Within DFT (r2SCAN), Zn3SSeTe [Cm] is found to have a volume of 23.4 Å3/atom.
Nb2VMoC4 (niobium vanadium molybdenum carbide) [R3m] was studied in DFT (r2SCAN), where its volume equals 10.5 Å3/atom.